DFT results

compound	system	method	remark	result
gaseous InH2(SiMe3)	name: dihydrido(trimethylsilyl)indium	ωB97M-V without VV10//ωB97X-D3(BJ)	-	molecular dipole moment 1.62 D
gaseous AlCpCl2	-	ωB97X-D3(BJ)	-	molecular dipole moment 4.17 D
gaseous AlMe(OMe)2	-	PBE0-D3(BJ)	-	μ 1.06 D; HOMO energy level -7.76 eV; computed HOMO-LUMO energy gap 7.29 eV; ZPE correction to the electronic energy 314.7 kJ/mol; standard molar entropy at 298 K 416 J/(mol K); strongest infrared absorption peak, harmonic wavenumber 1225 cm⁻¹
gaseous GeF3(OH)	name: trifluoro(hydroxy)germane	ωB97M-V without VV10//ωB97X-D3(BJ)	-	molecular dipole moment 2.22 D
gaseous AlBr3(OMe2)	name: tribromo(dimethyl ether)aluminium	ωB97M-V without VV10//ωB97X-D3(BJ)	-	molecular dipole moment 6.31 D
gaseous GaI2	name: gallium diiodide	ωB97M-V without VV10//ωB97X-D3(BJ)	-	molecular dipole moment 1.25 D
pair of neutral Si and Ni atoms in vacuum	lowest electronic state found, positive if the Ni end is positive	scalar-relativistic r²SCAN	-	dipole moment function μ(R) at R = 0.5 Å 1.60 D; dipole moment function μ(R) at R = 0.6 Å 2.30 D; dipole moment function μ(R) at R = 0.7 Å 4.06 D; dipole moment function μ(R) at R = 0.8 Å 3.94 D; dipole moment function μ(R) at R = 0.9 Å 3.09 D; dipole moment function μ(R) at R = 1 Å 2.33 D
an isolated pair of neutral Mg and Ar atoms	lowest electronic state found, positive if the Ar end is positive	scalar-relativistic r²SCAN	-	dipole moment function μ(R) at R = 1.5 Å 4.56 D; dipole moment function μ(R) at R = 1.6 Å 4.64 D; dipole moment function μ(R) at R = 1.8 Å 4.58 D; dipole moment function μ(R) at R = 2 Å 4.24 D; dipole moment function μ(R) at R = 2.2 Å 3.70 D; dipole moment function μ(R) at R = 2.4 Å 3.05 D
gaseous Pd(C5Me5)2	-	PBE0-D3(BJ)	a ground state's spin is unsure	μ 0.00 D; HOMO energy level -4.26 eV; computed HOMO-LUMO energy gap 2.93 eV; ZPE correction to the electronic energy 1161.0 kJ/mol; standard molar entropy at 298 K 711 J/(mol K); strongest infrared absorption peak, harmonic wavenumber 3025 cm⁻¹
gaseous HfCl(NH2)	name: amidochlorohafnium	ωB97M-V without VV10//ωB97X-D3(BJ)	the spin-orbit correction may lower a closed shell slightly too much	molecular dipole moment 2.82 D
an isolated pair of neutral Cl and Se atoms	lowest electronic state found, positive if the Se end is positive	scalar-relativistic r²SCAN	-	dipole moment function μ(R) at R = 0.2 Å -0.36 D; dipole moment function μ(R) at R = 0.25 Å -2.13 D; dipole moment function μ(R) at R = 0.3 Å -3.59 D; dipole moment function μ(R) at R = 0.35 Å -2.46 D; dipole moment function μ(R) at R = 0.4 Å -2.68 D; dipole moment function μ(R) at R = 0.45 Å -3.13 D
gaseous CoCp(CO)(OH2)	-	PBE0-D3(BJ)	a ground state's spin is unsure	μ 3.75 D; HOMO energy level -5.29 eV; computed HOMO-LUMO energy gap 4.25 eV; ZPE correction to the electronic energy 303.6 kJ/mol; standard molar entropy at 298 K 439 J/(mol K); strongest infrared absorption peak, harmonic wavenumber 2088 cm⁻¹
gaseous Se(NH2)(OiPr)	name: amido(isopropoxo)selenium	ωB97M-V without VV10//ωB97X-D3(BJ)	-	molecular dipole moment 1.90 D
gaseous InCp	name: (cyclopentadienyl)indium	ωB97M-V without VV10//ωB97X-D3(BJ)	-	molecular dipole moment 0.88 D
gaseous WCl4(OH)2	-	PBE0-D3(BJ)	-	μ 1.00 D; HOMO energy level -8.69 eV; computed HOMO-LUMO energy gap 3.93 eV; ZPE correction to the electronic energy 86.5 kJ/mol; standard molar entropy at 298 K 428 J/(mol K); strongest infrared absorption peak, harmonic wavenumber 628 cm⁻¹
gaseous Yb(C5H5)3	from the crystal with space group P212121, 4 formula units per primitive cell	rev-vdW-DF2	-	molecular dipole moment 0.04 D; lowest harmonic frequency 50 cm⁻¹; mean Yb-C bond length 2.638 Å
gaseous ZnH(iPr)	name: hydrido(isopropyl)zinc	ωB97M-V without VV10//ωB97X-D3(BJ)	-	molecular dipole moment 0.54 D
pair of neutral N and P atoms in vacuum	lowest electronic state found, positive if the P end is positive	scalar-relativistic r²SCAN	-	dipole moment function μ(R) at R = 0.8 Å 2.50 D; dipole moment function μ(R) at R = 0.9 Å 2.98 D; dipole moment function μ(R) at R = 1 Å 3.01 D; dipole moment function μ(R) at R = 1.1 Å 2.99 D; dipole moment function μ(R) at R = 1.2 Å 2.95 D; dipole moment function μ(R) at R = 1.3 Å 2.89 D
gaseous Si(CH2tBu)F3	name: trifluoro(neopentyl)silane	ωB97M-V without VV10//ωB97X-D3(BJ)	-	molecular dipole moment 2.71 D
gaseous RuF2	name: ruthenium difluoride	ωB97M-V without VV10//ωB97X-D3(BJ)	-	molecular dipole moment 0.00 D
pair of neutral Ge and Cs atoms in vacuum	lowest electronic state found, positive if the Cs end is positive	scalar-relativistic r²SCAN	-	dipole moment function μ(R) at R = 0.3 Å -1.66 D; dipole moment function μ(R) at R = 0.35 Å 0.81 D; dipole moment function μ(R) at R = 0.4 Å -0.46 D; dipole moment function μ(R) at R = 0.45 Å -1.36 D; dipole moment function μ(R) at R = 0.5 Å -2.42 D; dipole moment function μ(R) at R = 0.6 Å 2.03 D
gaseous Mg(dmamp)2	dmamp: 1-dimethylamino-2-methyl-2-propoxo	PBE0-D3(BJ)	-	μ 3.52 D; HOMO energy level -6.14 eV; computed HOMO-LUMO energy gap 5.76 eV; ZPE correction to the electronic energy 1050.3 kJ/mol; standard molar entropy at 298 K 617 J/(mol K); strongest infrared absorption peak, harmonic wavenumber 3007 cm⁻¹
gaseous Mo(CH3O)Cl3	-	ωB97X-D3(BJ)	-	molecular dipole moment 3.46 D
pair of neutral Y and Os atoms in vacuum	lowest electronic state found, positive if the Os end is positive	scalar-relativistic r²SCAN	-	dipole moment function μ(R) at R = 1.4 Å -4.58 D; dipole moment function μ(R) at R = 1.5 Å -4.72 D; dipole moment function μ(R) at R = 1.6 Å -4.80 D; dipole moment function μ(R) at R = 1.8 Å -5.03 D; dipole moment function μ(R) at R = 2 Å -4.70 D
gaseous FeH	name: iron monohydride	ωB97M-V without VV10//ωB97X-D3(BJ)	-	molecular dipole moment 2.85 D
gaseous ZrI3	name: zirconium triiodide	ωB97M-V without VV10//ωB97X-D3(BJ)	-	molecular dipole moment 0.02 D
gaseous SnMe3(OMe)	name: methoxotrimethyltin	ωB97M-V without VV10//ωB97X-D3(BJ)	-	molecular dipole moment 2.00 D
gaseous PtMe2(cod)	name: (1,5-cyclooctadiene)dimethylplatinum	ωB97M-V without VV10//ωB97X-D3(BJ)	-	molecular dipole moment 3.97 D
gaseous PtBr(CO)	name: bromo(carbonyl)platinum	ωB97M-V without VV10//ωB97X-D3(BJ)	-	molecular dipole moment 3.33 D
pair of neutral Ne and Mg atoms in vacuum	lowest electronic state found, positive if the Mg end is positive	scalar-relativistic r²SCAN	-	dipole moment function μ(R) at R = 1.4 Å -2.97 D; dipole moment function μ(R) at R = 1.5 Å -2.94 D; dipole moment function μ(R) at R = 1.6 Å -2.87 D; dipole moment function μ(R) at R = 1.8 Å -2.60 D; dipole moment function μ(R) at R = 2 Å -2.22 D; dipole moment function μ(R) at R = 2.2 Å -1.79 D
pair of neutral Be and Si atoms in vacuum	lowest electronic state found, positive if the Si end is positive	scalar-relativistic r²SCAN	-	dipole moment function μ(R) at R = 2 Å -2.03 D
gaseous Zr(MeCp)(OMe)	name: methoxo(methylcyclopentadienyl)zirconium	ωB97M-V without VV10//ωB97X-D3(BJ)	-	molecular dipole moment 0.45 D